Simulation summary

WMo2Ru intermetallic (Fm-3m) | PBEsol | density of states N(E) averaged over approximately EF ± 0.2 eV 1.229 states/eV per atom | average electron speed at the Fermi level 3.750 10⁵ m/s | Voigt–Reuss–Hill shear modulus 97.31 GPa | aggregate Young's modulus Y (VRH) 263.3 GPa | C11 395.0 GPa | C12 249.3 GPa
HfTi2NbN4 (P-6m2) | vdW-DF-cx | density of states N(E) averaged over approximately EF ± 0.2 eV 0.426 states/eV per atom
WNbCN (P3m1) | PBEsol | density of states N(E) averaged over approximately EF ± 0.2 eV 0.139 states/eV per atom | free-carrier plasma energy averaged over all directions 2.087 eV | Drude ħω_p (ab-plane component) 2.251 eV | intraband plasma energy for polarisation parallel to the c axis 1.712 eV | directionally averaged resistivity–mean free path product 41.65 10⁻¹⁶ Ω m² | basal-plane resistivity scaling figure of merit (ρ0λ) 37.12 10⁻¹⁶ Ω m²
VZrTi2N4 (vanadium zirconium titanium nitride) (P4/mmm) | TPSS | density of states N(E) averaged over approximately EF ± 0.2 eV 0.514 states/eV per atom
Hf2CO (P-3m1), on the lattice of Hf2CN | PBEsol | density of states N(E) averaged over approximately EF ± 0.2 eV 0.234 states/eV per atom | average electron speed at the Fermi level 4.203 10⁵ m/s | free-carrier plasma energy averaged over all directions 3.565 eV | Drude ħω_p (ab-plane component) 2.917 eV | intraband plasma energy for polarisation parallel to the c axis 4.595 eV | directionally averaged resistivity–mean free path product 19.61 10⁻¹⁶ Ω m²
Hg2Ge (mercury germanide) (Fm-3m) | PBEsol | density of states N(E) averaged over approximately EF ± 0.2 eV 0.369 states/eV per atom | average electron speed at the Fermi level 9.567 10⁵ m/s | Voigt–Reuss–Hill shear modulus 2.61 GPa | aggregate Young's modulus Y (VRH) 7.72 GPa | C11 63.84 GPa | C12 50.12 GPa
hexagonal close-packed Re, ε_biax = +1.2% in the (0001) plane | r2SCAN | density of states N(E) averaged over approximately EF ± 0.2 eV 0.810 states/eV per atom | energy relative to the unstrained structure 9.944 meV/atom | average of the two in-plane principal stresses (tension taken as positive) 8.299 GPa
TaWTiRu intermetallic (F-43m), in the TaWMoRu lattice | r2SCAN | density of states N(E) averaged over approximately EF ± 0.2 eV 0.538 states/eV per atom | average electron speed at the Fermi level 4.707 10⁵ m/s | Voigt–Reuss–Hill shear modulus 75.65 GPa | aggregate Young's modulus Y (VRH) 205.0 GPa | C11 367.0 GPa | C12 170.4 GPa
WSiC2 (P3m1) | optB88-vdW | density of states N(E) averaged over approximately EF ± 0.2 eV 0.273 states/eV per atom | average electron speed at the Fermi level 4.506 10⁵ m/s
antifluorite Rh2P | PBE | density of states N(E) averaged over approximately EF ± 0.2 eV 0.326 states/eV per atom | average electron speed at the Fermi level 8.403 10⁵ m/s
α-Pd3Nb, [001]–[110] shear strain: +3.6% | PBE | density of states N(E) averaged over approximately EF ± 0.2 eV 0.493 states/eV per atom | average electron speed at the Fermi level 4.415 10⁵ m/s | energy relative to the unstrained structure 6.792 meV/atom | shear stress 3.877 GPa
NbW3 intermetallic (P4/mmm) | LDA | density of states N(E) averaged over approximately EF ± 0.2 eV 0.379 states/eV per atom | average electron speed at the Fermi level 8.060 10⁵ m/s